rhombohedral O1 Zr3 (R-3c), 600 K by r2SCAN -> phonon frequency below which 50% of the heat is carried 97 1/cm, phonon frequency below which 90% of the heat is carried 162 1/cm
tetragonal Co1 Cr1 Mn1 O4 (P4_122), 600 K by r2SCAN+U -> phonon frequency below which 50% of the heat is carried 78 1/cm, phonon frequency below which 90% of the heat is carried 153 1/cm
2H-tungsten diselenide (P6_3/mmc), 600 K by r2SCAN+rVV10 -> phonon frequency below which 50% of the heat is carried 69 1/cm, phonon frequency below which 90% of the heat is carried 110 1/cm
orthorhombic S3 Sn1 Sr1 (Cmcm), 300 K by r2SCAN -> phonon frequency below which 50% of the heat is carried 51 1/cm, phonon frequency below which 90% of the heat is carried 142 1/cm
BaSrS2 (P4/nmm), at 300 K by r2SCAN+rVV10 -> phonon frequency below which 50% of the heat is carried 46 1/cm, phonon frequency below which 90% of the heat is carried 108 1/cm
Ba2CuAsO (P21/m), at 300 K by r2SCAN+rVV10 -> phonon frequency below which 50% of the heat is carried 39 1/cm, phonon frequency below which 90% of the heat is carried 91 1/cm
rhombohedral copper chromium disulfide (R3m), 300 K by r2SCAN -> phonon frequency below which 50% of the heat is carried 47 1/cm, phonon frequency below which 90% of the heat is carried 183 1/cm
CuHg2GaS4 (I-4), at 300 K by r2SCAN -> phonon frequency below which 50% of the heat is carried 21 1/cm, phonon frequency below which 90% of the heat is carried 95 1/cm
CdZnSe2 (P3m1), at 300 K by r2SCAN+rVV10 -> phonon frequency below which 50% of the heat is carried 36 1/cm, phonon frequency below which 90% of the heat is carried 84 1/cm
monoclinic Ag2 O7 P2 (C2/c), 600 K by r2SCAN -> phonon frequency below which 50% of the heat is carried 43 1/cm, phonon frequency below which 90% of the heat is carried 218 1/cm
AlSb (F-43m), at 300 K by r2SCAN+rVV10 -> phonon frequency below which 50% of the heat is carried 59 1/cm, phonon frequency below which 90% of the heat is carried 100 1/cm
orthorhombic Mg2 O1 Se1 (Pmmn), 300 K by r2SCAN -> phonon frequency below which 50% of the heat is carried 90 1/cm, phonon frequency below which 90% of the heat is carried 351 1/cm
tetragonal Ga2 P1 Sb1 (I-42d), 600 K by r2SCAN -> phonon frequency below which 50% of the heat is carried 49 1/cm, phonon frequency below which 90% of the heat is carried 91 1/cm
L10 NiCu, 600 K by r2SCAN -> phonon frequency below which 50% of the heat is carried 151 1/cm, phonon frequency below which 90% of the heat is carried 216 1/cm
monoclinic K1 O8 Pr1 Se2 (P2_1/c), 300 K by r2SCAN -> phonon frequency below which 50% of the heat is carried 40 1/cm, phonon frequency below which 90% of the heat is carried 132 1/cm
D011 nickel trialuminide, 600 K by r2SCAN -> phonon frequency below which 50% of the heat is carried 79 1/cm, phonon frequency below which 90% of the heat is carried 206 1/cm